First-principles data

Formula & Space group & Case & Theory & Peak τ-scaled power factor σS²/τ at 300 K [×10¹⁰ W/(m K² s)] & Peak τ-scaled power factor σS²/τ at 600 K [×10¹⁰ W/(m K² s)] & Peak τ-scaled power factor σS²/τ at 900 K [×10¹⁰ W/(m K² s)] \\
\hline
HgCdOSe & No. 29 & conduction electrons & HSE06 + SOC & 0.79 & 2.3 & 4.5 \\